Crystal & Symmetry & System & Method & Remark & Change in relaxed cleavage energy per fluorine atom (energy of segregation from the crystal to the cleaved surface, negative means embrittlement) [eV] & Change in relaxed work of separation ΔW$_{sep}$/W$_{sep}$,0 relative to the pure crystal [%] & Relaxed work of separation W$_{sep}$ (both surfaces combined) [J/m^2] \\
\hline
Ru & P63/mmc & cleavage through a sheet of interstitial F in the (0001) plane, 3.95 F per nm² or 1 per 4 primitive cells of the plane, neutral cell, cut between atomic planes 2.13 Å apart & DFT (r2SCAN) & not checked against measurements & -5.88 & -64.8 & 2.02 \\